{"compound": "Pd6MgSb", "space_group": "P4/mmm, No. 123", "system": "(201) surface", "method": "BEEF-vdW, on RPBE's structures", "E_ads(C) from BEEF-vdW [eV]": 2.62, "E_ads of CH3 (BEEF-vdW) [eV]": 0.81, "ΔE_C* − ΔE_CH3* (BEEF-vdW) [eV]": 1.81}